DFT results

[optB88-vdW//rev-vdW-DF2] splitting of adsorbed CO into adsorbed carbon and oxygen atoms on the (0001) surface of ruthenium already carrying 11.8 oxygen atoms per square nanometer, 1.02 nm² cell (remark: not checked against measurements): ΔE_rxn (species adsorbed separately) = 2.33 eV